r2SCAN+rVV10 run on hydroxyl-covered (0001) face of alpha-Al₂O₃ with 15.3 bridged OH groups/nm², band of the Al-O stretch of OH bonded to two Al and Hf (mixed with the C-C stretch of CH3 bonded to C; one mode per cell) at the reacting site after the step O-H* + Hf(MeCp)2Me(OMe) → O-Hf(MeCp)2(OMe)* + CH4, 1.4 nm² cell (remark: such values missed their lab check in r2SCAN+rVV10; the product may have lower forms) finished: harmonic wavenumber = 640 cm-1
PBEsol run on hydroxylated m-HfO₂(-111) (2.3 terminal OH and 2.3 μ-OH per nm²), band of the antisymmetric deformation of CH3 bonded to C (4 modes per cell) at the reacting site after the step O-H* + AlEt3 → O-AlEt2* + C2H6, 1.3 nm² cell (remark: such values missed their lab check in r2SCAN+rVV10; the product may have lower forms) finished: harmonic wavenumber (intensity-weighted mean) = 1415 cm-1
PBEsol at r2SCAN's lattice run on GaAs, B_Ga–Va_Ga pair, charge -1, Cs symmetry, local vibrational mode: the 2nd highest of 3 finished: harmonic wavenumber (64-site cell, one k-point) = 487 cm-1
PBEsol at r2SCAN's lattice run on CuAu-I ordered In₀.₅Ga₀.₅As (space group P-4m2), Be_Ga–Te_As pair, In and Ga in alternate (001) planes (the real alloy is mostly random), charge 0, Cs symmetry, local vibrational mode: the 3rd highest of 3 finished: harmonic wavenumber (64-site cell, one k-point) = 374 cm-1
PBEsol run on α-cristobalite SiO2(101) with 4.9 single silanols per nm², band of the O-H stretch of weakly hydrogen-bonded OH bonded to Si (3 modes per cell) at the reacting site before the step O-HfBr3* + H2O → O-HfBr2(OH)* + HBr (earlier: HfBr4 binds at O-H and loses Br as HBr), 1.6 nm² cell (remark: such values missed their lab check in r2SCAN+rVV10) finished: harmonic wavenumber (intensity-weighted mean) = 3582 cm-1
r2SCAN+rVV10 run on NH₂/NH-terminated β-Si₃N₄(10-10) (4.5 NH₂ nm⁻², 4.5 NH nm⁻²), band of the antisymmetric deformation of CH3 bonded to Si (6 modes per cell) at the reacting site after the step N-H* + SiMe3(NMe2) → N-SiMe3* + HNMe2, 1.3 nm² cell (remark: such values missed their lab check in r2SCAN+rVV10; the product may have lower forms) finished: harmonic wavenumber (intensity-weighted mean) = 1456 cm-1, harmonic wavenumber with D in place of H = 1050 cm-1
HSE06 at r2SCAN's lattice run on GaP, N_P–Hᵢ pair, charge 0, C3v symmetry, local vibrational mode: the highest of 4, mainly a stretch of N-H finished: harmonic wavenumber (64-site cell, one k-point) = 2976 cm-1
rev-vdW-DF2 run on clean Mo(110), band of the Mo-C stretch of C bonded to three Mo, O and W (mixed with the skeletal bend at C bonded to O and W; skeletal bend at W bonded to five C and four Mo; the higher in wavenumber of 2 such; one mode per cell) at the reacting site after the step W(CO)6 → W(CO)5* + CO*, 1.1 nm² cell (remark: such values missed their lab check in r2SCAN+rVV10; the product may have lower forms) finished: harmonic wavenumber = 444 cm-1
r2SCAN+rVV10 run on amorphous InGaZnO₄ surface model (OH coverage = 6.9 nm⁻²), band of the symmetric Si-Cl stretch of Cl bonded to Si (the 2nd highest in wavenumber of 3 such; one mode per cell) at the reacting site before the step O-Si(SiCl3)Cl2* + H2O → O-Si(SiCl3)Cl(OH)* + HCl (earlier: Si2Cl6 binds at O-H and loses Cl as HCl; SiCl3 = trichlorosilyl), 1.2 nm² cell (remark: such values missed their lab check in r2SCAN+rVV10; one small patch, and a learned potential made the glass) finished: harmonic wavenumber = 454 cm-1, harmonic wavenumber with D in place of H = 453 cm-1
PBEsol run on bare Al(111), band of the bend of CH bonded to two C (mixed with the C-C stretch of CH bonded to two C; bend of CH bonded to two C and Ru; the highest in wavenumber of 6 such; one mode per cell) at the reacting site after the step RuCp2 → Ru(C5H5)* + C5H5*, 1.1 nm² cell (remark: such values missed their lab check in r2SCAN+rVV10; the product may have lower forms) finished: harmonic wavenumber = 1396 cm-1
r2SCAN+rVV10 run on bare Ru(0001), gain peak (mostly the C-H stretch of CH2 bonded to C and three Ru) in the infrared difference spectrum (after less before, reacting groups only, field normal to the surface, 20 cm-1 line width) of the step ZnEt* → Zn* + Et* (earlier: ZnEt2 dissociates at its bond to Et), 1.0 nm² cell (remark: such values missed their lab check in r2SCAN+rVV10; the product may have lower forms) finished: harmonic wavenumber = 2390 cm-1
r2SCAN+rVV10 run on clean Si(001)-2×1, band of the Ge-H stretch of GeH bonded to three Si (one mode per cell) at the reacting site after the step H2O(g) → OH* + H* (at the two atoms of one dimer (bare Si and bare Ge)), 2.4 nm² cell (remark: the product may have lower forms) finished: harmonic wavenumber = 2079 cm-1, anharmonic wavenumber (Morse estimate) = 2000 cm-1, harmonic wavenumber with D in place of H = 1480 cm-1
PBEsol run on molybdenite (MoS₂) (space group P6₃/mmc), C_S–Ti_Mo pair, 2H polytype, at the measured lattice, charge 0, Cs symmetry, local vibrational mode: the highest of 3 finished: harmonic wavenumber = 651 cm-1
rev-vdW-DF2 run on Ir(111), with a quarter layer of O in fcc hollows (2×2), band of the bend of CH bonded to two C and Ru (the 3rd highest in wavenumber of 7 such; one mode per cell) at the reacting site after the step RuCp2 → C10H9Ru* + H* (RuCp2 dissociates at a C-H bond of a ring), 1.0 nm² cell (remark: such values missed their lab check in r2SCAN+rVV10; the product may have lower forms) finished: harmonic wavenumber = 1231 cm-1
HSE06 at r2SCAN's lattice run on AlN, B_Al–Va_N pair, charge +2, Cs symmetry, local vibrational mode: the highest of 2 finished: harmonic wavenumber = 988 cm-1
HSE06 at r2SCAN's lattice run on wurtzite BeO, Va_O–Hᵢ pair, charge +1, C3v symmetry, local vibrational mode: the highest of 2, 2-fold degenerate (remark: the H fills the vacancy; may lie within the host's longitudinal optical band) finished: harmonic wavenumber = 1142 cm-1